DFT results

HSE06 predicts that Mo$_5$Al (P2/m) has a density of states within about 0.4 eV of the Fermi level of 0.679 states/eV per atom. r2SCAN predicts that VCrNi$_{10}$ (C2/m) (remark: doubtful) has a density of states within about 0.4 eV of the Fermi level of 1.038 states/eV per atom, a spin polarisation near the Fermi level of -24.10 %, a shear modulus (Hill average) of 104.0 GPa, a Young's modulus (Hill average) of 266.9 GPa, a highest zone-centre vibration of the computed cell of 306.8 cm⁻¹ and a largest spin moment on one atom of 2.597 μB. PBEsol gives Ti2CN (P-3m1) a density of states within about 0.4 eV of the Fermi level of 0.280 states/eV per atom. PBEsol gives Ru$_2$NiAl$_2$ (I4mm) a density of states within about 0.4 eV of the Fermi level of 1.087 states/eV per atom.